DFT results

Formula; Symmetry; Case; Method; Atomic volume [Å^3/atom]
orthorhombic ZrPdGe2; Pmc21; -; PET-OMat-S (machine-learned potential); 18.1
rhombohedral Ga4Al3P7; R3m; R3m site ordering, fraction of unlike pairs = 29%; GFN1-xTB (tight binding); 22.0